Ti2O3 (R-3m) was studied in PBE, where its density equals 2.027 g/cm3, its average nearest-neighbor distance equals 1.819 Å, its unit-cell edge length a equals 6.201 Å, its unit-cell edge length c equals 10.61 Å and its ⟨d_NN⟩ (Ti site, 3-fold coordination) equals 1.819 Å. Experiment gives Ti2O3 (corundum, R-3c) a density of 4.574 g/cm³ (298 K, X-ray diffraction).
In4BPAs4 (I4mm) was studied in PBE, where its density equals 5.918 g/cm3, its average nearest-neighbor distance equals 2.508 Å, its unit-cell edge length a equals 3.969 Å, its unit-cell edge length c equals 28.53 Å and its ⟨d_NN⟩ (B site, 6-fold coordination) equals 2.524 Å.
Within r2SCAN, Ca2AsF (P-3m1) is found to have a density of 3.031 g/cm3, an average nearest-neighbor distance of 2.856 Å, a unit-cell edge length a of 4.043 Å, a unit-cell edge length c of 6.736 Å and a ⟨d_NN⟩ (As site, 6-fold coordination) of 2.832 Å.
Within rev-vdW-DF2, NbTa2ReTe8 (P3m1) is found to have a density of 8.691 g/cm3, an average nearest-neighbor distance of 2.778 Å, a unit-cell edge length a of 3.666 Å and a ⟨d_NN⟩ (Te site, 3-fold coordination) of 2.778 Å.